DFT results

amorphous InGaZnO4 quenched at 270 K/ps, O atom (bonded to 2 In, 1 Ga and 1 Zn at 1.84 to 2.32 Å), quenched, defect-free, sample ID 2
functional: r2SCAN with semicore states
remark: such values missed their lab check; a learned potential made the glass; the sign means little, as η is near 1
oxygen-17 quadrupolar coupling C_Q: 3.55 MHz